Within LAK, rock salt sodium chloride is found to have a formation energy of -2.2 eV per atom. Experimentally, it has a formation enthalpy of -411.3 kJ/mol (cubic, 298 K). ScAlN2 in Pna21 was studied in PBE, where its formation energy equals -1.5 eV per atom. Within rev-vdW-DF2, Hg<sub>3</sub>SnS<sub>4</sub> in P4/mmm is found to have a formation energy of -0.2 eV per atom. Os<sub>4</sub>GeSi<sub>3</sub> in R3 was studied in PBEsol, where its formation energy equals -0.3 eV per atom.